Computed values

[LAK on r2SCAN geometries] amorphous InGaZnO₄ with a low mass density of 5.53 g cm⁻³, O atom (bonded to 1 Ga and 2 Zn; 3.41 Å from the defect) at an O vacancy (charge +2; the missing O was bonded to 2 Ga and 2 Zn; nearest metals Zn at 2.1 Å, Ga at 2.3 Å, Ga at 2.4 Å, Zn at 2.4 Å and Ga at 2.9 Å) (remark: such values missed their lab check; a learned potential made the glass): electric quadrupole coupling constant C_Q of the O-17 nucleus = 3.24 MHz